First-principles data

ThZnPN(0001) (space group R-3m, No. 166)
functional: r²SCAN
semilocal ionisation energy: 4.87 eV
semilocal electron affinity: 3.53 eV

SrScF5 (space group C2/c, No. 15)
functional: r²SCAN
energy of formation: -4.3 eV per atom

CuAlO2, doped with 10^20.7 cm⁻³ Mg and 10^17.4 cm⁻³ Ag, grown at 1100 °C with anion share 0.7 and copper share 1 and 10^−0.5 bar of hydrogen
functional: VASP (PBEsol with hybrid band edges)
remark: hydrogen from H2 or its compound with the anion, whichever gives it the lower chemical potential
supersaturation: -0.0778 eV

CdBrCl (space group P3m1, No. 156)
functional: r2SCAN+rVV10
volume: 27 Å³ per atom

La2ThSi4 (space group P6/mmm, No. 191)
functional: r2SCAN+rVV10
energy of formation: -0.6 eV per atom

AlAs grown at 900 °C (anion share 0.65) with Be at a doping level of 10^19.5 cm⁻³
functional: our DFT code (r2SCAN)
log10 of the holes per cm³: 19.50
acceptor level: 0.0578 eV
supersaturation: -0.247 eV

Hf4CS (space group P-6m2), (0001) surface, another cut
functional: r²SCAN
surface energy: 1.9 J/m²

Hf2GeO6 (space group I41/a, No. 88)
functional: r²SCAN
net moment: 0.0 μB per atom

Pb2MgTeO6 (space group R-3)
functional: HSE
computed band gap: 4.0 eV

KLiO (space group P4/nmm, No. 129)
functional: r²SCAN
volume: 13 Å³ per atom

BaLu2NiO5(001) (space group P4/mbm, No. 127), ISPIN = 1
functional: r²SCAN
surface energy: 1.6 J/m²

Zr3Ga5 (space group Cmcm)
functional: r²SCAN
energy of formation: -0.7 eV per atom

4 nm film of Ga24In12N36 doped with calcium
functional: drift-diffusion with HSE06 capture coefficients and radiative matrix elements
log10 of the internal quantum efficiency at 10 A/cm²: 1.89 %

orthorhombic LiMgN
functional: r²SCAN
density: 2.43 g/cm³
energy above competing phases: -63 meV/atom
cohesive energy: 3.47 eV/atom
expt.: LiMgN (antifluorite type): density 2.41 g/cm³

BiMgAsTe4 (space group C2/m, No. 12)
functional: r2SCAN+rVV10
density: 6.15 g/cm³
cohesive energy: 2.83 eV/atom

CsCl-type MgPd(211)
functional: r²SCAN
work function: 3.9 eV